Calculated properties

crystal; space group; method; remark; electron-phonon coupling parameter
RhRu2; I4/mmm; DFT (r2SCAN); doubtful; 0.538